Computed values

DFT (PBE) run on Ga3B2As4Sb (R3m), (0001) in-plane biaxial strain of +2% finished: strain perpendicular to the (0001) plane = -0.716 %
DFT (PBEsol) run on Zn3HgS2Te2 (P3m1), (0001) in-plane biaxial strain of -2% finished: strain perpendicular to the (0001) plane = 1.332 %
DFT (r2SCAN) run on Ti3Sr2BaO9 (P-3m1), (0001) in-plane biaxial strain of +0.5% finished: strain perpendicular to the (0001) plane = -0.284 %
DFT (PBE) run on NiCu3 (R-3m), -0.5% biaxial strain in the (0001) plane (remark: doubtful) finished: strain perpendicular to the (0001) plane = 0.334 %
rev-vdW-DF2 run on GeSi3C3Sn (P3m1), -1% biaxial strain in the (0001) plane finished: strain perpendicular to the (0001) plane = 0.306 %
DFT (PBE) run on ordered Sn0.5Si0.5C (P6_3mc), (0001) in-plane biaxial strain of -1.6% finished: strain perpendicular to the (0001) plane = 0.448 %
DFT (PBEsol) run on Zn2CdS2Se (P3m1), (0001) in-plane biaxial strain of +1.2% finished: strain perpendicular to the (0001) plane = -0.825 %
PBE+D3(BJ) run on HfZrSnS6 (P3m1), +1% biaxial strain in the (0001) plane finished: strain perpendicular to the (0001) plane = -0.494 %